According to r2SCAN+rVV10, a surface Zn atom (bonded to O and 2 F, and to Cl of the adsorbate; 0.1 Å below the adsorbate-free surface's top heavy atom) beside reacted TaCl5 (split into Cl4Ta (on F, O and Zn) and Cl (on Zn)) on fluorinated wurtzite ZnO(10-10) with 11.9 F per nm² (coverage 0.75 per nm²) (remark: the surface is metastable, as it has a lower form; other products may be lower) has a bond distance R(Zn–O) of 1.89 Å, a minimum Zn–F bond length of 1.92 Å, a length of the longest zinc–fluorine bond of 2.08 Å and a d(Zn–Cl_ads) of 2.25 Å.